First-principles data

- HZO (Pc), Cr atom occupying a Hf lattice site (CrHf), μ_tot(q = -1) = 3 μB, μ_tot(q = -2) = 4 μB: hybrid DFT (HSE06) (remark: the host also self-traps holes; such energies were too low in their lab check) vertical emission energy for radiative hole capture at charge state -2 2.76 eV
- silicon, Cd substitutional (CdSi), μ_tot(q = +1) = 3 μB, μ_tot(q = 0) = 2 μB: DD-r²SCAN (remark: the spin is unsure; such values missed their lab check) vertical photoluminescence energy for electron capture at charge +1 0.85 eV, vertical electron photoionization energy of the defect in charge state 0 1.09 eV, vertical emission energy for radiative hole capture at charge state 0 0.06 eV, vertical absorption energy for exciting a valence band electron to the defect at charge +1 0.30 eV
- 4H-SiC (P63mc), B on C's site next to a vacancy of C, on the quasi-cubic site of C and the quasi-cubic site of C, net spin 0 μB at charge +1 and 1 μB at charge 0: DFT (r2SCAN) (remark: such energies were too low in their lab check) vertical photoluminescence energy for electron capture at charge +1 0.56 eV, vertical electron photoionization energy of the defect in charge state 0 1.68 eV, vertical emission energy for radiative hole capture at charge state 0 0.93 eV, vertical absorption energy for exciting a valence band electron to the defect at charge +1 2.05 eV
- monoclinic gallium oxide, Na atom occupying a Ga lattice site (NaGa), Ga site in a shell of 6 O, mean radius 2.00 Å, charge states -1 and -2 with net moments of 1 μB and 0 μB respectively: DD-r²SCAN (remark: the host also self-traps holes; such values missed their lab check) vertical emission energy for radiative hole capture at charge state -2 0.97 eV, vertical absorption energy for exciting a valence band electron to the defect at charge -1 3.65 eV
- baddeleyite-type hafnium oxide, Al–Al defect pair (AlHf–AlHf), M_tot = 1 μ_B at q = -1, M_tot = 0 μ_B at q = -2, metastable state at q = -1: hybrid DFT (HSE06) (remark: one charge is never the lowest (negative U); such energies were too low in their lab check) vertical photoluminescence energy for electron capture at charge -1 2.99 eV